Simulation summary

We ran DLPNO-CCSD(T)/CBS//B3LYP-D4 plus ωB97M-V/SMD solvation on water attack on cluster-modeled SiGe (SiH3-GeH3) with Si-Ge bond rupture in aqueous solution (adduct-free direct route in pure H₂O, 3 explicit waters in addition to the reactants) (remark: this method missed its lab check; ωB97M-V's barriers for Ge and SiGe are far above those from measured etch rates) and found that its Gibbs free energy barrier at 25 °C (largest rise from the reactants or any preceding minimum) is 121.2 kJ mol⁻¹ and its log10(k_Eyring/s⁻¹) per bond at 25 °C in pure water is -8.4.
We ran PBEsol + Boltzmann transport with a constant mean free path on TaNi2Te3 [P21/m, #11] (r2SCAN-optimized geometry with lattice parameters b < a < c) (remark: not checked against measurements; without dispersion, so weakly bound layers or chains may lie too far apart) and found that its [ρ(B) − ρ(0)]/ρ(0) (orbital, B ⊥ J, mean of three axes, Bλ = 100 T nm) is 3.2 %, its [ρ(B) − ρ(0)]/ρ(0) (orbital, B ⊥ J, mean of three axes, Bλ = 1000 T nm) is 85 %, its three-axis-averaged longitudinal orbital magnetoresistance at Bλ = 100 T·nm is 1.9 % and its three-axis-averaged longitudinal orbital magnetoresistance at Bλ = 1000 T·nm is 41 %.
We ran r2SCAN ΔSCF on r2SCAN+rVV10 geometries on a C atom (in C2H4; bonded to 2 H and C, and to C of the surface) of reacted C2H4 (turned into C3H7 (with CH3 from the slab, on Si)) on amorphous SiO2 with 4.1 Si-CH3 per nm² (coverage 0.69 per nm²) (remark: its lab check passed, but had no case like this; one small patch, and a learned potential made the glass; other products may be lower) and found that its EB(C 1s) (adsorbate-free surface E_vac = 0, calibrated to one experimental line) is 289.83 eV.
When cation-codoped polar orthorhombic ZrO2 containing Gd (6.25% of cation sites) and Nb (6.25% of cation sites) (mechanically free, single SQS configuration Zr28Gd2Nb2O64, uniform polarization flip, spacer layers turn polar and polar layers turn into spacers) is calculated with r2SCAN (remark: not checked against measurements), the transition-state energy for polarization switching, relative to the initial polar state is 29.1 meV per formula unit, the reaction energy of polarization switching, E_final − E_initial, without dopant rearrangement is -1.9 meV per formula unit and the spontaneous polarization Ps (half the switched charge along c) is 50.8 μC/cm2.
We ran r2SCAN+rVV10 on SiH4 adsorbed on hydroxylated bixbyite Y2O3(111), with 3.1 bridging OH per nm² (coverage 0.52 per nm², intact) and found that its surface distortion energy is 0.34 eV, its distortion energy of the adsorbate, E_dist,ads is 1.00 eV, its adsorbate-surface interaction energy E_int at the adsorbed geometry is -2.23 eV, its nonlocal dispersion component of E_ads is -0.21 eV, its ΔZPE of adsorption is 0.06 eV and its highest adsorbate harmonic frequency is 1997 cm⁻¹.
We ran HSE06-D3(BJ)//r2SCAN+rVV10 with a CCSD(T) cluster correction on the etch step (*Ge)SiCl3 + Cl(g) → *Ge• + SiCl4(g) (Cl• breaking the last Si-Ge back bond, from the Si side; once the site has reacted with 2 Cl2; Ge in place of two of the site's Si neighbours) on dimer-reconstructed Si(100)-(2×1) surface with each dimer atom capped by one Cl (simulation cell with a 1.18 nm² cross-section parallel to the surface) (remark: this method missed its lab check on barriers; includes the strain of a crowded layer; semilocal DFT tends to lower or remove radicals' barriers) and found that its forward activation barrier starting from the adsorbed reactant is 0.58 eV.
We ran r2SCAN molecular dynamics on one impact of a neutral 14.3 eV Xe atom on bare Pt(111) slab (target at 0 K, bombarded at 45° to the normal, line of incidence 0.44 and 1.89 Å from two Pt atoms in the top surface plane) (remark: not checked against measurements; one trajectory, not a mean) and found that its exit energy of the reflected Xe is 5.37 eV, its ratio of outgoing to incoming kinetic energy for scattered xenon is 37.5 %, its angle of emergence of the backscattered Xe from the normal is 42 degrees and its θ_scat of reflected Xe (measured from the incident direction) is 95 degrees.
When a complex of Si substituting for Hf and an O vacancy (SiHf–VO) in HfO2 [Pca21, #29] (energetically preferred configuration in each charge state) is calculated with r2SCAN (remark: not checked against measurements), the min eig(Pij), elastic dipole tensor, q = +2, EF − E_VBM = 0 (positive for expansion) is -11.9 eV, the intermediate principal value of the elastic dipole tensor (positive = expansive) for charge state +2, Fermi level at the VBM is -3.4 eV and the P1 in the +2 charge state for EF = Ev (elastic dipole principal values ordered P1 ≥ P2 ≥ P3, positive for dilatation of the crystal) is 4.2 eV.
When an In atom (neighbours O at 2.06, 2.10, 2.13 and 2.19 Å; nearest metal Ga at 2.78 Å; 1.98 Å from the defect) at an O vacancy (charge +1; the missing O was bonded to 1 In, 1 Ga and 2 Zn; nearest metals Ga at 1.8 Å, In at 2.0 Å, Zn at 2.6 Å, Zn at 2.8 Å and Zn at 2.9 Å) in amorphous indium gallium zinc oxide with an atomic ratio of In:Ga:Zn = 3:1:2 is calculated with HSE06 on r2SCAN geometries (remark: a learned potential made the glass; the structure isn't a minimum in HSE06; this form is never the stable one in HSE06), the l = 0 component of the spin population in the atom's PAW augmentation sphere is 0.034 electrons, the p spin population ρp inside the atom's PAW sphere is 0.045 electrons and the local d spin magnetization in the PAW sphere is 0.023 electrons.
We ran PBEsol ΔSCF on HSE06 geometries on an O atom (bonded to 2 Si at 1.63 to 1.65 Å with an angle of 129°; 1.6 Å from the defect's centre; 0.4 Å into the amorphous SiO2 from the interface) at a regular Si-Si bond with added 2 H (charge 0; 0.6 Å into the Si from the interface) in a stack of SiO2 film on the Si(001) substrate in model 3 (remark: atoms' shifts narrowly missed their lab check; one small model of the interface; atoms move off their sites; a lower structure may be missing) and found that its ΔEB(O 1s) referenced to the average line position inside the a-SiO2 layer without the defect is -0.84 eV, its initial-state part of ΔEB(O 1s) w.r.t. the mean EB of interior sites in amorphous SiO2 with the defect absent is -0.02 eV and its O 1s final-state shift, referenced to the mean peak position in the interior of the pristine amorphous SiO2 is -0.82 eV.
We ran r2SCAN+rVV10+SOC on a vacancy of Sb in free-standing monolayer antimonene (buckled honeycomb) (remark: such values missed their lab check) and found that its (0/-) thermodynamic transition level above the valence band edge is 1.04 eV, its (0/-) thermodynamic transition level below the conduction band edge is 0.19 eV and its defect level ε(0/-1) with respect to the vacuum level is -3.76 eV.
We ran PBE0-D3(BJ)//ωB97X-D3(BJ) on the gas-phase reaction between MoO2I2 and SiH2 yielding the insertion product MoO2(SiH2I)I (remark: the same calculation in ωB97M-V missed its lab check on transition metals' reaction enthalpies; a species has a lower, rearranged form; the bond is only partly broken in the product) and found that its enthalpy change from reactants to products at 298 K is -207.7 kJ mol⁻¹.
When Mo [Im-3m, #229] (under uniaxial tension along [100], all other stress components relaxed) is calculated with PBEsol, the true axial stress σt under 1% tensile strain is 4.03 GPa, the true axial stress σt under 2.5% tensile strain is 9.65 GPa, the true axial stress σt under 5% tensile strain is 17.7 GPa, the true axial stress σt under 7.5% tensile strain is 24.0 GPa, the true axial stress σt under 10% tensile strain is 28.4 GPa and the true axial stress σt under 11.2% tensile strain is 29.6 GPa.
We ran r2SCAN + T-matrix and Boltzmann transport on F on N's site in wurtzite InN [P63mc] (charge +2, no free-carrier scattering, 1e20 defects/cm³, averaged over directions) (remark: this method missed its lab check on dopants that give free carriers) and found that its LTC at 300 K with the defect modelled solely by its mass difference ΔM is 117 W m⁻¹ K⁻¹.
When the gas-phase dissociation Si(OH)(OtBu)3 → Si(OtBu)3 + OH is calculated with PBE0-D3(BJ)//ωB97X-D3(BJ) (remark: not checked against measurements), the bond dissociation energy (BDE) at 0 K is 5.65 eV.
We ran r2SCAN + T-matrix and Boltzmann transport on Cd substituting for C (CdC) in 3C-SiC [F-43m, #216] ([defect] = 1×10²⁰ cm⁻³, q = +4, ignoring scattering from mobile carriers) (remark: this method missed its lab check on dopants that give free carriers; the defect's scattering is probably a little low) and found that its kL (T = 300 K, boundary scattering length 20 nm) is 27.9 W m⁻¹ K⁻¹, its kL (T = 300 K, boundary scattering length 100 nm) is 60.6 W m⁻¹ K⁻¹ and its kL (T = 300 K, boundary scattering length 1000 nm) is 108 W m⁻¹ K⁻¹.
We ran PBEsol on rescaled r2SCAN geometries on RuSi [Pm-3m, #221] (remark: not checked against measurements) and found that its bulk ballistic G/A along [10-1] (T = 300 K) is 0.451 ×10¹⁵ S/m².
We ran LAK on r2SCAN geometries on an O atom (bonded to 1 In and 2 Ga; 2.11 Å from the defect) at interstitial H (charge +1; as a hydroxyl; nearest metals In at 2.6 Å, In at 2.6 Å, Zn at 2.8 Å, Ga at 3.0 Å and Ga at 3.0 Å) in low-density a-InGaZnO4 (ρ = 5.53 g/cm³) (remark: such values missed their lab check; a learned potential made the glass) and found that its ¹⁷O quadrupole coupling constant (C_Q) is 4.02 MHz.
We ran r2SCAN+rVV10 on a Si atom (in Cl2HSi; bonded to H and 2 Cl, and to O of the surface) of the adsorbed product of the step O-H* + SiHCl3 → O-SiHCl2* + HCl on hydroxylated α-Al2O3(0001) slab carrying 15.3 bridging OH groups per square nanometer of surface (θ = 0.73 nm⁻²) (remark: the product may have lower forms) and found that its d_Si-H is 1.46 Å, its d_Si-Cl is 2.09 Å, its Si–O bond length to the surface is 1.60 Å and its height z (z = 0 at the top heavy atom of the adsorbate-free surface) is 1.7 Å.
When the [1-11] step on the (110) surface of NiAl [Pm-3m, #221] (non-reconstructed (3 2 -1) vicinal slab, 1 ML step height, 5.8 Å terrace width) is calculated with r2SCAN+rVV10 on rescaled PBEsol geometries (remark: such dipoles came out smaller than the few measured ones), the dipole moment per step-edge period μ_step (positive for a work function decrease) is 0.186 D.
We ran r2SCAN on amorphous In-Ga oxide (In:Ga = 3:1) (remark: a learned potential made the glass) and found that its average Bader charge of In is 1.94 e, its average Bader charge of Ga is 1.95 e and its average Bader charge of O is -1.30 e.
We ran PBE0-D3(BJ) on gaseous IrH(CO)4 and found that its shortest center-to-ligand Ir-C bond length is 1.923 Å, its longest Ir–C distance, centre to ligand is 1.951 Å, its central Ir to ligand H bond distance is 1.619 Å, its IAO charge on the central Ir is 0.75 e and its Bader atomic charge at the Ir centre is 0.60 e.
We ran RPBE//rev-vdW-DF2 on cyclo[CCH2CH2CHCHCH2CH2CH] adsorbed on Ir(111) precovered with 3.9 O per nm² (1.03 nm² cell) (remark: the same calculation in rev-vdW-DF2 missed its lab check on clean surfaces) and found that its formation energy with CH4(g) and H2(g) as reference states is 9.83 eV and its ΔΔE_ads vs. clean surface (positive = weaker binding) is 0.46 eV.
When w-GaN:B with B at 8.33% of cation sites ((0001) film, +1% biaxial strain, one Ga44B4N48 SQS, lowest-barrier unconstrained switching path found, 48 f.u.) is calculated with LDA (remark: not checked against measurements), the transition-state energy for polarization switching, relative to the initial polar state is 115.9 meV per formula unit.
When t-HfO2:Nd (P42/nmc) with 6.25% Nd on the cation sublattice and 1.56% charge-compensating V_O on the O sublattice (+2% biaxial strain relative to the polar phase's (111) plane, lowest-energy orientation for this phase, one Hf30Nd2O63 SQS cell) is calculated with r2SCAN+rVV10 (remark: not checked against measurements; the tetragonal cell is distorted, and is tetragonal only on average), the pseudocubic short-axis length is 5.113 Å, the intermediate-length cell edge in the pseudocubic setting is 5.154 Å and the pseudocubic long-axis length is 5.184 Å.
We ran optB88-vdW//r2SCAN+rVV10 on tricarbonyl(trimethylenemethane)ruthenium adsorbed on a full inhibitor layer of butylphosphonic acid (bound by BuPO3H2 → PC4H10O3* + ½ H2; 5.6 per nm²) on TiN(100) (clean surface) (cell footprint 1.78 nm²) (remark: not checked against measurements; its electronic state is in doubt) and found that its molecular E_ads, negative for exothermic adsorption is -0.47 eV.
We ran scalar-relativistic LDA on an isolated pair of neutral Sc and Lu atoms (lowest electronic state found, head-on collision, by centre-of-mass energy) (remark: not checked against measurements) and found that its r_min(E = 1 eV) is 1.860 Å, its r_min(E = 3 eV) is 1.745 Å, its r_min(E = 10 eV) is 1.550 Å, its r_min(E = 30 eV) is 1.320 Å, its r_min(E = 100 eV) is 1.055 Å and its r_min(E = 300 eV) is 0.829 Å.
When interstitial molecular O2 in amorphous In-Ga-Zn-O with In:Ga:Zn of 4:1:1 (void-adjacent site, q = 0 geometry: triplet O2, d(O–In) = 2.49 Å, no metal bond on the second O, EF = E_CBM, referenced to gas-phase O2) is calculated with HISS (remark: a learned potential made the glass; not checked against measurements, and a related check on crystals missed; without dispersion; one site in one model; includes a lasting rearrangement of the glass), the E_form, charge state -1 is 0.28 eV.
When Al(CH3CH(CH2)CH3)I2* → AlI2* + CH3CH(CH2)CH3* on the Al-terminated Al3Ti(110) surface is calculated with harmonic transition-state theory on r2SCAN+rVV10//rev-vdW-DF2 (remark: the same calculation in rev-vdW-DF2 missed its lab check on barriers), the log10 of the reverse rate constant in s⁻¹ at 300 °C, per site at unit coverages is 10.9 and the log10 of the reaction probability per gas-surface collision at 300 °C is 0.0.
We ran RPBE//r2SCAN+rVV10 on the reaction In(hfac)* + F* + Hhfac(g) → In(hfac)2* + HF(g) at a top In atom (originally bonded to 3 O and 3 F) on F-terminated bixbyite In2O3(111) (3.4 F nm⁻²) (simulation cell with a 1.78 nm² cross-section parallel to the surface) (remark: not checked against measurements; a state may be metastable) and found that its ligand uptake energy (negative = exothermic) is 1.99 eV.
We ran r2SCAN+SOC + a Boltzmann size-effect model on antifluorite Ir2P (monocrystalline, zero surface specularity, mean over crystallographic orientations) (remark: not checked against measurements; its bulk resistivity comes from a calculation that missed its lab check; the lattice has imaginary phonons at 295 K in one or more functionals) and found that its thin-film resistivity at 295 K and 5 nm thickness is 13.4 micro-ohm cm, its thin-film resistivity at 295 K and 10 nm thickness is 9.42 micro-ohm cm, its thin-film resistivity at 295 K and 20 nm thickness is 7.21 micro-ohm cm and its thin-film resistivity at 295 K and 50 nm thickness is 5.81 micro-ohm cm.
We ran r2SCAN+rVV10//rev-vdW-DF2 on cyclo[C(C(CH2)(CH3))CHCHC(CH3)CHCH] adsorbed on Ru(0001) (remark: the same calculation in rev-vdW-DF2 missed its lab check) and found that its Ead (negative = bound) is -4.58 eV and its formation energy with CH4(g) and H2(g) as reference states is 6.75 eV.